First-principles data

Formula, System, Method, Remark, "Mean doping-induced bond-vector change in cation layer 1 from the surface, averaged over both faces [Å]", "Mean doping-induced bond-vector change in cation layer 2 from the surface, averaged over both faces [Å]", "Mean doping-induced bond-vector change in cation layer 3 from the surface, averaged over both faces [Å]"
a free-standing (-111) film of 6 cation layers cut from monoclinic (P21/c) Hf0.5Zr0.5O2, "Hf and Zr in alternate planes, bare, doped with 1 N for O and 1 F for O per 44 Å² cell, dopants in the middle layers", r2SCAN+rVV10, not checked against measurements, 0.03, 0.04, 0.07